At the HSE06 hybrid DFT level, Ga₂GeO₅ (space group #2) shows a volume per atom of 10.6 Å3/atom.
According to Boltzmann equation in PET-MAD, on a structure that the potential relaxed and DFT didn't, TaKSe₂ (space group #194) (temperature: 300) has an average κ_L at 300 K (MLIP, BTE) of 6.54 W/(m·K), a lattice thermal conductivity along the most conductive direction at 300 K from the Boltzmann transport equation with a machine-learned potential of 8.45 W/(m·K), a smallest principal value of the MLIP-based BTE lattice thermal conductivity tensor at 300 K of 2.72 W/(m·K), a lattice thermal conductivity anisotropy ratio κ_max/κ_min at 300 K (BTE, machine-learned potential) of 3.11, an average isotopically pure lattice thermal conductivity at 300 K (BTE, machine-learning potential) of 6.66 W/(m·K) and an avg. phonon linewidth/frequency (300 K, BTE, ML potential) of 0.90 %.
According to r2SCAN meta-GGA, Pd2Be3B (space group P63/mmc) has an enthalpy of formation of -0.24 eV per atom.
According to r²SCAN+rVV10, TaHg₂BiF₆ (space group #12) has a largest atomic magnetic moment of 0.42 Bohr magnetons, a net magnetization of 0.03 T, a magnitude of the spin polarisation of the Fermi-level density of states of 8 % and a ferromagnetic stabilization energy relative to the lowest competing magnetic order of 7 meV per magnetic atom.